DFT results

HSE06-D3(BJ)//r²SCAN+rVV10 gives a neutral Bi atom on Si's site in adsorbate-free Si(001)-(2×1) strained biaxially by −1.5% in the surface plane (A = 2.29 nm² per surface cell) (remark: r2SCAN+rVV10 missed its lab check; its electronic state is in doubt; may include the trapping of the dopant's carrier; the reference's carrier lies at the surface, so it depends on that one's depth) a segregation energy from layer 9 to the surface layer, negative if favorable of -2.26 eV, a segregation energy from layer 9 to layer 2, negative if favorable of -0.67 eV, an E<sub>seg</sub>(9→3), inter-row site, negative = favourable of -0.41 eV, an E<sub>seg</sub>(9→3), site below a dimer row, negative = favourable of -0.11 eV, an energy of the atom in the fourth layer between the dimer rows relative to the ninth layer of -0.41 eV and a ΔE<sub>seg</sub> (L9 → L4, sub-dimer-row site), <0 favourable of -0.19 eV.
r²SCAN+rVV10 predicts that a neutral N atom on C's site in clean C(001)-2×1 (diamond) (A = 1.01 nm² per surface cell) (remark: this method missed its lab check; a carrier lies partly on the slab's underside; includes a rearrangement of the surface; its electronic state is in doubt; the reference's carrier lies at the surface, so it depends on that one's depth) has a segregation energy from layer 9 to the surface layer, negative if favorable of -3.84 eV, a segregation energy from layer 9 to layer 2, negative if favorable of -1.34 eV, an E<sub>seg</sub>(9→3), inter-row site, negative = favourable of -0.55 eV, an energy of the atom in the fourth layer between the dimer rows relative to the ninth layer of -0.57 eV, a ΔE<sub>seg</sub> (L9 → L4, sub-dimer-row site), <0 favourable of -1.15 eV and a sixth-layer segregation energy, referenced to the ninth layer, negative if favourable of -0.38 eV.
rev-vdW-DF2//r²SCAN+rVV10 predicts that a neutral N atom on Si's site in Br-passivated Si(001)-(2×1) (A = 2.36 nm² per surface cell) (remark: r2SCAN+rVV10 missed its lab check; includes a rearrangement of the surface; other bonds change too; the dopant has lost some of that site's bonds) has a segregation energy from layer 9 to the surface layer, negative if favorable of -0.76 eV.